Calculated properties

Task: estimate the LDA result for Ga2B2N3As (space group No. 156) (P = 6 GPa) (remark: doubtful: it relaxed to a cell whose proportions differ from the given one's by over 8%).
Answer: density of states N(E) averaged over approximately EF ± 0.2 eV 0.223 states/eV per atom

Task: estimate the LDA result for Cr3Ge (space group No. 223) (uniaxial strain ∥ [111]: -1%).
Answer: density of states N(E) averaged over approximately EF ± 0.2 eV 0.747 states/eV per atom

Task: estimate the HISS result for Nb3Pt (space group Pm-3n) (on the lattice of Hf3Pt).
Answer: density of states N(E) averaged over approximately EF ± 0.2 eV 1.005 states/eV per atom

Task: estimate the optB88-vdW result for anti-NiAs-type niobium(III) nitride ([0001], [1-100] shear strain component = +3.38%).
Answer: density of states N(E) averaged over approximately EF ± 0.2 eV 0.211 states/eV per atom, mean magnitude of the group velocity on the Fermi surface 4.333 10⁵ m/s, strain energy per atom 7.593 meV/atom and tangential stress 6.663 GPa

Task: estimate the LDA result for CrMoC2 (space group P-6m2).
Answer: density of states N(E) averaged over approximately EF ± 0.2 eV 0.262 states/eV per atom and mean magnitude of the group velocity on the Fermi surface 4.419 10⁵ m/s

Q: What does AM05 give for Hf3Mo2C2N3 (space group R3m) (at 5 GPa)?
A: The density of states N(E) averaged over approximately EF ± 0.2 eV is 0.380 states/eV per atom.

Task: estimate the optPBE-vdW result for BaLaPt4 (space group F-43m).
Answer: density of states N(E) averaged over approximately EF ± 0.2 eV 0.713 states/eV per atom

Task: estimate the GGA-PBEsol result for AuPd3Ta4 (space group No. 6) (under biaxial strain of +0.5% in the (100) plane).
Answer: density of states N(E) averaged over approximately EF ± 0.2 eV 0.677 states/eV per atom